DFT results

Boltzmann equation in r²SCAN run on LiAlSe2 (space group Pna21, orthorhombic) finished: off-diagonal share of the lattice thermal conductivity at room temperature from r2SCAN Boltzmann transport = 1.17 %, anisotropy factor κ_lat(max)/κ_lat(min) at room temperature from the BTE with the r2SCAN meta-GGA = 1.14, smallest principal value of the lattice thermal conductivity tensor at room temperature from the Boltzmann transport equation with r²SCAN = 8.59 W/m-K, mean ratio of phonon line width to phonon frequency at room temperature (DFT-BTE, r2SCAN) = 1.25 %, lattice thermal conductivity (κ_xx + κ_yy + κ_zz)/3 at room temperature in r2SCAN = 9.06 W/m-K
DFT (r2SCAN) run on ZrNbFe4 (space group F-43m, cubic) finished: percentage of the positive CTE contribution offset by negative-Grüneisen modes at room temperature (r2SCAN) = 0.00 %, r2SCAN full-QHA average linear CTE at room temperature = 8.1 ×10⁻⁶ K⁻¹